Relaxed structures from a DFT study of W on Si's site near the interface of pseudomorphic Si0.75Ge0.25 on Si(001)

They can include metastable forms and reference structures, such as a clean host or a free molecule. Learned potentials proposed many of the starting structures, and made any amorphous part.

A periodic cell (Ge30Si209W, charge +3, net moment 1 μB), relaxed in r2SCAN:
240
Lattice="12.174 0 0 0 12.174 0 0 0 32.9198" pbc="T T T"
Si 7.92 0.598 0.691
Si 11.568 1.853 0.694
Si 3.042 3.032 0.713
Si 6.685 4.285 0.692
Ge 10.348 5.474 0.717
Si 1.834 6.685 0.71
Si 5.475 7.925 0.709
Ge 9.127 9.133 0.716
Ge 0.635 10.309 0.694
Si 4.276 11.564 0.718
Ge 0.014 0.027 2.092
Si 3.661 1.215 2.084
Ge 7.311 2.444 2.088
Si 10.97 3.633 2.111
Si 2.409 4.852 2.065
Si 6.109 6.109 2.061
Si 9.755 7.312 2.126
Si 1.235 8.482 2.112
Si 4.862 9.739 2.092
Si 8.476 10.979 2.093
Ge 4.254 5.493 3.439
Si 7.918 6.705 3.441
Si 1.869 0.604 3.47
Si 5.475 1.793 3.464
Si 9.166 3.024 3.479
Si 0.608 4.272 3.461
Si 11.588 7.893 3.48
Si 3.047 9.133 3.469
Si 6.679 10.349 3.466
Ge 10.313 11.564 3.499
Si 3.616 7.315 4.843
Si 7.303 8.515 4.799
Si 10.982 9.712 4.837
Si 2.469 10.97 4.83
Si 6.09 12.173 4.845
Si 9.722 1.24 4.899
Ge 1.213 2.431 4.869
Ge 4.87 3.624 4.876
Ge 8.535 4.875 4.858
Si 0.009 6.076 4.859
Si 7.892 0.633 6.228
Si 1.828 6.679 6.226
Ge 5.486 7.877 6.205
Ge 9.147 9.073 6.208
Ge 0.628 10.367 6.233
Si 4.266 11.609 6.206
Si 11.543 1.819 6.27
Si 3.035 3.043 6.282
Si 6.71 4.245 6.261
Si 10.388 5.459 6.252
Si 3.659 1.221 7.62
Si 7.3 2.434 7.624
Si 10.966 3.646 7.636
Si 2.432 4.873 7.62
Si 6.08 6.046 7.623
Si 9.735 7.243 7.626
Si 1.214 8.495 7.585
Ge 4.882 9.776 7.599
Ge 8.544 10.968 7.618
Si 0.008 0.031 7.651
Si 1.845 0.638 9.001
Si 5.476 1.848 8.986
Si 9.134 3.021 8.989
Si 0.621 4.262 9.002
Si 4.263 5.438 8.989
Si 7.905 6.644 8.972
Ge 11.571 7.904 9.012
Ge 3.009 9.137 9.003
Si 6.71 10.346 8.998
Si 10.384 11.567 9.025
Si 8.489 4.835 10.34
Ge 6.118 0.017 10.374
Si 9.728 1.207 10.362
Si 1.278 2.473 10.372
Si 4.859 3.641 10.383
Si 0.055 6.066 10.396
Ge 3.65 7.256 10.407
Ge 7.312 8.492 10.373
Si 10.955 9.751 10.409
Si 2.381 10.984 10.369
Ge 11.613 1.777 11.726
Si 6.685 4.243 11.748
Ge 10.322 5.527 11.715
Si 7.953 0.621 11.785
Si 3.054 3.095 11.812
Si 1.834 6.637 11.842
Si 5.478 7.86 11.801
Si 9.128 9.156 11.773
Si 0.613 10.335 11.76
Ge 4.224 11.569 11.76
Si 3.631 1.245 13.13
Si 7.321 2.447 13.116
Ge 10.898 3.635 13.116
Si 6.142 6.061 13.114
Si 9.674 7.33 13.129
Si 1.25 8.519 13.109
Si 8.524 10.966 13.146
Ge 4.876 9.704 13.183
Si 0.009 12.123 13.155
Si 2.587 4.912 13.256
Si 1.854 0.542 14.483
Ge 5.455 1.893 14.534
Si 0.612 4.247 14.468
Si 7.882 6.705 14.54
Ge 11.545 7.968 14.473
Si 6.72 10.375 14.543
Si 10.351 11.552 14.508
Si 9.08 3.07 14.55
Si 3.025 9.041 14.559
Si 4.856 3.853 15.793
W 2.624 4.927 15.824
Si 3.712 7.16 15.814
Si 6.087 0.014 15.905
Ge 9.71 1.212 15.898
Ge 1.197 2.352 15.904
Si 8.49 4.887 15.903
Ge 12.106 6.097 15.917
Si 7.293 8.539 15.898
Si 10.93 9.768 15.918
Si 2.447 10.914 15.888
Si 5.457 7.89 17.237
Si 0.603 10.372 17.244
Si 4.266 11.547 17.241
Si 7.876 0.6 17.3
Si 11.523 1.833 17.323
Si 3.055 2.996 17.328
Si 6.652 4.29 17.256
Si 10.287 5.445 17.317
Si 1.785 6.73 17.341
Si 9.116 9.131 17.271
Si 0.002 0.002 18.645
Si 7.284 2.451 18.619
Si 6.093 6.107 18.635
Si 9.732 7.315 18.639
Si 4.877 9.729 18.614
Si 8.516 10.952 18.643
Si 3.705 1.167 18.669
Si 10.921 3.647 18.676
Si 2.42 4.866 18.688
Si 1.225 8.602 18.672
Si 1.822 0.626 19.997
Si 5.502 1.843 20.022
Si 9.093 3.042 20.015
Si 0.575 4.258 20.018
Si 4.277 5.49 20.002
Si 7.912 6.703 20.009
Si 11.564 7.904 19.996
Si 3.077 9.144 20.011
Si 6.694 10.34 19.996
Si 10.342 11.567 20
Si 9.729 1.216 21.366
Si 1.218 2.44 21.373
Si 4.865 3.662 21.376
Si 8.513 4.878 21.371
Si 0.002 6.099 21.375
Si 3.652 7.309 21.372
Si 7.306 8.527 21.369
Si 10.965 9.749 21.36
Si 2.447 10.973 21.365
Si 6.093 12.167 21.364
Si 7.914 0.606 22.73
Si 11.557 1.831 22.723
Si 3.042 3.054 22.732
Si 6.694 4.268 22.734
Si 10.344 5.482 22.727
Si 1.829 6.704 22.732
Si 5.483 7.917 22.73
Si 9.136 9.133 22.723
Si 0.614 10.359 22.719
Si 4.269 11.577 22.728
Si 0 0.009 24.086
Si 3.652 1.227 24.09
Si 7.304 2.436 24.088
Si 10.957 3.659 24.089
Si 2.433 4.879 24.095
Si 6.086 6.094 24.095
Si 9.742 7.311 24.088
Si 1.221 8.534 24.088
Si 4.871 9.746 24.088
Si 8.528 10.959 24.091
Si 1.827 0.617 25.447
Si 5.48 1.831 25.449
Si 9.131 3.046 25.447
Si 11.568 7.922 25.447
Si 3.047 9.141 25.448
Si 6.7 10.35 25.448
Si 0.608 4.269 25.45
Si 4.262 5.484 25.452
Si 7.917 6.7 25.45
Si 10.352 11.572 25.451
Si 6.088 0.005 26.809
Si 9.741 1.225 26.814
Si 1.218 2.445 26.812
Si 4.87 3.657 26.811
Si 8.521 4.872 26.81
Si 0 6.096 26.812
Si 3.652 7.314 26.809
Si 7.308 8.527 26.811
Si 10.96 9.747 26.812
Si 2.437 10.967 26.809
Si 7.913 0.613 28.17
Si 11.569 1.834 28.173
Si 3.047 3.05 28.171
Si 6.696 4.262 28.171
Si 10.348 5.48 28.169
Si 1.83 6.704 28.169
Si 5.482 7.915 28.166
Si 9.134 9.138 28.171
Si 0.615 10.354 28.17
Si 4.263 11.571 28.171
Si 0.007 0.008 29.532
Si 3.654 1.227 29.536
Si 7.3 2.438 29.536
Si 10.957 3.66 29.54
Si 2.438 4.879 29.531
Si 6.08 6.09 29.53
Si 9.735 7.308 29.529
Si 1.223 8.531 29.533
Si 4.874 9.742 29.526
Si 8.523 10.965 29.535
Si 1.833 0.612 30.896
Si 5.478 1.83 30.903
Si 9.129 3.042 30.893
Si 0.619 4.267 30.892
Si 4.26 5.482 30.899
Si 7.907 6.699 30.885
Si 11.568 7.91 30.88
Si 3.058 9.128 30.891
Si 6.696 10.353 30.89
Si 10.356 11.575 30.887
Si 8.497 4.871 32.243
Si 7.278 8.52 32.247
Si 10.956 9.74 32.226
Si 2.475 10.964 32.245
Si 6.088 0.001 32.263
Si 9.744 1.222 32.263
Si 1.222 2.442 32.259
Si 4.858 3.657 32.267
Si 0.02 6.101 32.251
Si 3.653 7.308 32.27

A periodic cell (Ge30Si209W, charge +4), relaxed in r2SCAN:
240
Lattice="12.174 0 0 0 12.174 0 0 0 32.9198" pbc="T T T"
Si 7.908 0.587 0.688
Si 11.558 1.841 0.694
Si 3.034 3.023 0.716
Si 6.675 4.274 0.692
Ge 10.337 5.458 0.716
Si 1.822 6.672 0.711
Si 5.461 7.914 0.706
Ge 9.114 9.121 0.713
Ge 0.622 10.296 0.693
Si 4.26 11.556 0.718
Ge 12.165 0.017 2.093
Si 3.638 1.208 2.089
Ge 7.29 2.434 2.088
Si 10.947 3.62 2.114
Si 2.386 4.842 2.068
Si 6.085 6.099 2.058
Si 9.729 7.297 2.119
Si 1.208 8.47 2.111
Si 4.836 9.729 2.087
Si 8.452 10.968 2.089
Ge 4.238 5.478 3.441
Si 7.897 6.689 3.438
Si 1.845 0.592 3.473
Si 5.456 1.779 3.465
Si 9.146 3.002 3.484
Si 0.587 4.254 3.466
Si 11.562 7.869 3.476
Si 3.025 9.116 3.464
Si 6.653 10.334 3.458
Ge 10.29 11.544 3.495
Si 3.587 7.302 4.842
Si 7.267 8.5 4.79
Si 10.94 9.685 4.828
Si 2.44 10.953 4.825
Si 6.066 12.157 4.843
Si 9.689 1.214 4.904
Ge 1.173 2.417 4.88
Ge 4.843 3.611 4.88
Ge 8.504 4.859 4.855
Si 12.147 6.058 4.863
Si 7.861 0.6 6.239
Si 1.801 6.659 6.223
Ge 5.461 7.857 6.205
Ge 9.104 9.057 6.206
Ge 0.593 10.341 6.211
Si 4.241 11.59 6.198
Si 11.497 1.804 6.283
Si 3.007 3.024 6.281
Si 6.686 4.229 6.264
Si 10.351 5.443 6.258
Si 3.63 1.199 7.615
Si 7.282 2.417 7.622
Si 2.395 4.855 7.621
Si 6.053 6.03 7.63
Si 9.67 7.228 7.623
Si 1.174 8.477 7.575
Ge 4.859 9.761 7.597
Ge 8.494 10.932 7.643
Si 12.132 12.166 7.633
Si 10.9 3.635 7.658
Si 1.804 0.585 8.961
Si 5.46 1.82 8.968
Si 9.066 3.027 9.037
Si 0.575 4.247 8.99
Si 4.232 5.418 8.983
Si 7.865 6.622 9.004
Ge 11.511 7.914 8.979
Ge 2.978 9.132 8.983
Si 6.667 10.29 9.041
Si 10.343 11.551 9.028
Si 1.204 2.407 10.312
Si 12.119 6.066 10.348
Ge 6.1 0.003 10.371
Si 9.706 1.201 10.369
Si 4.863 3.62 10.366
Si 8.395 4.837 10.425
Ge 3.635 7.257 10.389
Si 10.901 9.736 10.414
Si 2.343 10.96 10.369
Ge 7.235 8.427 10.452
Ge 11.579 1.783 11.738
Si 3.031 2.961 11.671
Ge 10.274 5.508 11.744
Si 1.73 6.725 11.71
Ge 4.201 11.556 11.739
Si 7.936 0.607 11.78
Si 9.089 9.131 11.792
Si 0.565 10.332 11.759
Si 6.569 4.28 11.858
Si 5.404 7.76 11.902
Si 2.498 4.875 12.911
Si 3.619 1.223 13.136
Si 7.371 2.464 13.111
Si 1.171 8.516 13.123
Ge 11.033 3.686 13.151
Si 9.58 7.298 13.161
Ge 4.864 9.702 13.172
Si 8.515 10.961 13.156
Si -0.001 12.132 13.157
Si 5.68 5.917 13.452
Si 1.83 0.585 14.499
Ge 5.54 1.742 14.474
Si 9.159 3.084 14.54
Si 0.777 4.309 14.541
Si 7.745 6.645 14.545
Ge 11.475 7.936 14.504
Si 2.964 9.182 14.509
Si 6.724 10.333 14.547
Si 10.349 11.553 14.516
W 3.637 5.251 14.989
Ge 9.741 1.225 15.907
Ge 1.245 2.421 15.907
Si 5.095 3.597 15.91
Si 8.543 4.896 15.9
Ge 0.024 6.101 15.915
Si 3.769 7.471 15.887
Si 7.329 8.518 15.908
Si 10.944 9.777 15.923
Si 2.425 10.985 15.911
Si 6.114 12.118 15.939
Si 3.108 3.125 17.234
Si 1.917 6.682 17.25
Si 7.909 0.603 17.305
Si 11.574 1.839 17.314
Si 10.349 5.474 17.3
Si 5.552 7.974 17.339
Si 9.144 9.139 17.287
Si 0.612 10.373 17.27
Si 4.268 11.57 17.269
Si 6.804 4.283 17.354
Si 3.718 1.26 18.607
Si 9.767 7.318 18.642
Si 1.284 8.552 18.607
Si 0.023 0.017 18.653
Si 7.349 2.426 18.687
Si 10.973 3.665 18.662
Si 2.483 4.893 18.66
Si 6.117 6.114 18.667
Si 4.893 9.79 18.682
Si 8.541 10.962 18.658
Si 1.866 0.66 19.977
Si 5.508 1.848 20.024
Si 9.169 3.053 20.038
Si 0.637 4.283 20.005
Si 4.299 5.503 20.028
Si 7.95 6.72 20.022
Si 11.619 7.917 19.976
Si 3.071 9.158 20.018
Si 6.729 10.376 20.033
Si 10.374 11.58 20.012
Si 6.109 0.025 21.388
Si 9.766 1.224 21.388
Si 1.243 2.46 21.366
Si 4.892 3.673 21.383
Si 8.543 4.888 21.381
Si 0.03 6.109 21.365
Si 3.672 7.332 21.379
Si 7.328 8.543 21.382
Si 10.996 9.749 21.35
Si 2.464 11.002 21.354
Si 7.939 0.63 22.745
Si 11.596 1.845 22.734
Si 3.064 3.067 22.736
Si 6.721 4.281 22.742
Si 10.377 5.5 22.73
Si 1.849 6.718 22.735
Si 5.502 7.933 22.739
Si 9.168 9.146 22.725
Si 0.637 10.381 22.718
Si 4.282 11.588 22.736
Si 0.017 0.021 24.095
Si 3.663 1.24 24.096
Si 7.321 2.456 24.102
Si 10.975 3.674 24.092
Si 2.447 4.893 24.097
Si 6.1 6.108 24.099
Si 9.758 7.324 24.093
Si 1.234 8.553 24.086
Si 4.883 9.761 24.096
Si 8.543 10.972 24.092
Si 11.585 7.936 25.45
Si 1.843 0.627 25.456
Si 5.494 1.842 25.455
Si 9.152 3.062 25.456
Si 0.625 4.28 25.456
Si 4.277 5.494 25.456
Si 7.933 6.711 25.453
Si 3.059 9.149 25.452
Si 6.716 10.361 25.451
Si 10.366 11.584 25.455
Si 6.092 0.015 26.813
Si 9.746 1.237 26.818
Si 1.223 2.455 26.817
Si 4.873 3.668 26.815
Si 8.527 4.886 26.817
Si 0.004 6.109 26.814
Si 3.654 7.324 26.812
Si 7.311 8.537 26.814
Si 10.962 9.759 26.816
Si 2.441 10.976 26.816
Si 7.92 0.619 28.173
Si 11.577 1.839 28.178
Si 3.055 3.054 28.175
Si 6.704 4.267 28.175
Si 10.357 5.488 28.175
Si 1.836 6.707 28.173
Si 5.487 7.919 28.168
Si 9.139 9.142 28.174
Si 0.619 10.359 28.173
Si 4.27 11.574 28.174
Si 0.002 0.014 29.535
Si 3.65 1.231 29.538
Si 7.295 2.443 29.538
Si 10.953 3.665 29.542
Si 2.432 4.883 29.534
Si 6.074 6.095 29.532
Si 9.729 7.314 29.532
Si 1.215 8.536 29.535
Si 4.867 9.746 29.529
Si 8.516 10.971 29.536
Si 1.831 0.609 30.897
Si 5.476 1.827 30.904
Si 9.128 3.039 30.895
Si 0.618 4.262 30.895
Si 4.258 5.479 30.901
Si 7.905 6.696 30.886
Si 11.565 7.906 30.884
Si 3.053 9.123 30.892
Si 6.691 10.35 30.891
Si 10.352 11.572 30.887
Si 8.482 4.867 32.242
Si 7.261 8.517 32.245
Si 10.939 9.739 32.227
Si 2.46 10.962 32.246
Si 6.073 0 32.264
Si 9.73 1.219 32.264
Si 1.21 2.439 32.262
Si 4.845 3.654 32.268
Si 0.004 6.095 32.251
Si 3.635 7.303 32.269

A periodic cell (Ge30Si209W, charge +3, net moment 1 μB), relaxed in r2SCAN:
240
Lattice="12.174 0 0 0 12.174 0 0 0 32.9198" pbc="T T T"
Si 7.916 0.596 0.683
Si 11.564 1.852 0.688
Si 3.04 3.031 0.709
Si 6.681 4.282 0.687
Ge 10.345 5.471 0.708
Si 1.831 6.682 0.705
Si 5.47 7.921 0.703
Ge 9.123 9.131 0.708
Ge 0.631 10.307 0.686
Si 4.271 11.562 0.711
Ge 0.011 0.024 2.086
Si 3.659 1.214 2.08
Ge 7.309 2.441 2.083
Si 10.968 3.632 2.105
Si 2.407 4.85 2.063
Si 6.104 6.106 2.057
Si 9.748 7.305 2.117
Si 1.229 8.479 2.105
Si 4.855 9.736 2.084
Si 8.471 10.975 2.086
Ge 4.252 5.496 3.437
Si 7.913 6.709 3.434
Si 1.865 0.607 3.461
Si 5.47 1.798 3.456
Si 9.163 3.03 3.469
Si 0.605 4.274 3.456
Si 11.583 7.891 3.467
Si 3.042 9.134 3.459
Si 6.67 10.353 3.454
Ge 10.308 11.568 3.487
Si 6.087 0.003 4.837
Si 3.611 7.319 4.842
Si 7.292 8.519 4.79
Si 10.97 9.707 4.821
Si 2.463 10.97 4.822
Si 9.72 1.245 4.888
Ge 1.21 2.433 4.866
Ge 4.869 3.627 4.878
Ge 8.531 4.879 4.853
Si 0.004 6.078 4.856
Si 7.889 0.645 6.212
Si 10.384 5.467 6.244
Si 1.826 6.684 6.223
Ge 5.484 7.885 6.201
Ge 9.136 9.086 6.194
Ge 0.618 10.364 6.212
Si 4.261 11.615 6.194
Si 11.537 1.825 6.258
Si 3.031 3.048 6.277
Si 6.709 4.255 6.257
Si 12.169 0.022 7.63
Si 3.655 1.223 7.616
Si 7.304 2.441 7.618
Si 10.962 3.652 7.631
Si 2.427 4.878 7.624
Si 6.079 6.056 7.626
Si 9.717 7.255 7.611
Si 1.206 8.502 7.581
Ge 4.879 9.788 7.596
Ge 8.54 10.985 7.606
Si 1.829 0.619 8.972
Si 5.475 1.858 8.972
Si 9.134 3.03 8.982
Si 0.612 4.268 8.994
Si 4.263 5.447 8.983
Si 7.908 6.655 8.97
Ge 11.551 7.923 8.99
Ge 3.012 9.146 8.996
Si 6.717 10.368 8.988
Si 10.379 11.578 9.018
Si 1.24 2.439 10.339
Si 8.5 4.843 10.341
Ge 6.112 0.033 10.373
Si 9.728 1.217 10.366
Si 4.864 3.647 10.377
Si 0.014 6.087 10.372
Ge 3.66 7.273 10.404
Ge 7.323 8.522 10.363
Si 10.952 9.766 10.409
Si 2.377 10.988 10.372
Ge 11.589 1.802 11.742
Si 3.034 3.034 11.729
Si 6.704 4.245 11.726
Ge 10.322 5.512 11.734
Si 7.952 0.629 11.785
Si 1.798 6.691 11.771
Si 5.51 7.894 11.775
Si 9.144 9.163 11.78
Si 0.611 10.347 11.769
Ge 4.225 11.58 11.762
Si 3.603 1.244 13.143
Si 7.315 2.454 13.123
Si 2.387 4.844 13.09
Si 6.164 6.081 13.102
Si 9.711 7.346 13.148
Si 1.243 8.534 13.128
Ge 10.94 3.661 13.18
Ge 4.881 9.718 13.181
Si 8.527 10.974 13.154
Si 0.005 12.144 13.163
Si 1.826 0.588 14.52
Ge 5.478 1.816 14.517
Si 9.084 3.069 14.539
Si 0.633 4.262 14.528
W 4.266 5.482 14.522
Si 7.928 6.709 14.539
Ge 11.567 7.954 14.515
Si 10.356 11.559 14.521
Si 3.021 9.13 14.552
Si 6.738 10.354 14.553
Ge 9.712 1.225 15.914
Ge 1.22 2.427 15.923
Si 8.51 4.887 15.915
Ge 0.013 6.082 15.937
Si 7.315 8.527 15.913
Si 10.945 9.779 15.93
Si 2.427 10.963 15.904
Si 6.083 12.147 15.924
Si 4.884 3.629 15.979
Si 3.643 7.356 15.964
Si 7.881 0.598 17.308
Si 11.556 1.83 17.317
Si 3.06 3.039 17.326
Si 6.715 4.271 17.303
Si 10.325 5.467 17.297
Si 1.846 6.709 17.331
Si 5.499 7.937 17.294
Si 9.133 9.134 17.284
Si 0.611 10.362 17.282
Si 4.255 11.558 17.279
Si 9.735 7.31 18.65
Si 12.169 0.002 18.66
Si 3.651 1.203 18.664
Si 7.305 2.441 18.664
Si 10.945 3.658 18.666
Si 2.439 4.873 18.67
Si 6.086 6.101 18.652
Si 1.208 8.542 18.662
Si 4.873 9.753 18.661
Si 8.513 10.955 18.659
Si 1.826 0.604 20.021
Si 5.481 1.826 20.018
Si 9.133 3.037 20.027
Si 0.609 4.263 20.017
Si 4.27 5.482 20.019
Si 7.913 6.701 20.012
Si 11.561 7.916 20.014
Si 3.046 9.136 20.014
Si 6.697 10.353 20.025
Si 10.347 11.562 20.016
Si 6.09 0.008 21.383
Si 9.739 1.214 21.383
Si 1.213 2.437 21.375
Si 4.867 3.656 21.377
Si 8.516 4.874 21.374
Si 12.17 6.092 21.375
Si 3.648 7.31 21.375
Si 7.3 8.525 21.38
Si 10.95 9.741 21.379
Si 2.433 10.957 21.381
Si 7.919 0.607 22.742
Si 11.57 1.821 22.737
Si 3.045 3.044 22.733
Si 6.699 4.259 22.735
Si 10.349 5.476 22.732
Si 1.826 6.695 22.732
Si 5.478 7.912 22.735
Si 9.129 9.128 22.738
Si 0.609 10.344 22.736
Si 4.265 11.567 22.735
Si -0.001 -0.001 24.098
Si 3.649 1.22 24.094
Si 7.304 2.436 24.097
Si 10.953 3.652 24.094
Si 2.429 4.871 24.093
Si 6.082 6.087 24.094
Si 9.736 7.303 24.095
Si 1.213 8.521 24.096
Si 4.867 9.741 24.095
Si 8.52 10.957 24.101
Si 1.829 0.607 25.453
Si 5.481 1.823 25.451
Si 9.134 3.04 25.455
Si 0.61 4.258 25.452
Si 4.261 5.474 25.45
Si 7.914 6.689 25.452
Si 11.565 7.908 25.453
Si 3.044 9.129 25.45
Si 6.697 10.343 25.454
Si 10.351 11.562 25.456
Si 9.738 1.216 26.817
Si 1.215 2.435 26.814
Si 4.866 3.649 26.811
Si 8.517 4.865 26.815
Si 12.169 6.085 26.815
Si 3.648 7.303 26.809
Si 7.303 8.518 26.812
Si 10.955 9.737 26.815
Si 2.434 10.957 26.812
Si 6.082 12.172 26.813
Si 7.911 0.604 28.17
Si 11.569 1.825 28.174
Si 3.047 3.04 28.17
Si 6.694 4.253 28.171
Si 10.347 5.47 28.172
Si 1.828 6.693 28.168
Si 5.479 7.905 28.164
Si 9.131 9.127 28.171
Si 0.613 10.345 28.169
Si 4.261 11.562 28.172
Si 3.651 1.218 29.535
Si 7.296 2.428 29.535
Si 10.954 3.65 29.54
Si 2.434 4.869 29.529
Si 6.076 6.08 29.529
Si 9.731 7.298 29.529
Si 1.219 8.521 29.531
Si 4.87 9.732 29.524
Si 8.519 10.956 29.533
Si 0.004 12.173 29.531
Si 1.83 0.606 30.892
Si 5.476 1.823 30.9
Si 9.126 3.034 30.891
Si 0.617 4.26 30.89
Si 4.257 5.475 30.896
Si 7.904 6.692 30.883
Si 11.566 7.904 30.877
Si 3.055 9.12 30.887
Si 6.693 10.345 30.886
Si 10.353 11.569 30.883
Si 8.493 4.862 32.239
Si 0.017 6.093 32.246
Si 7.272 8.511 32.242
Si 10.951 9.733 32.222
Si 2.472 10.958 32.24
Si 9.741 1.215 32.26
Si 1.22 2.435 32.256
Si 4.855 3.65 32.264
Si 3.648 7.3 32.265
Si 6.085 12.168 32.259
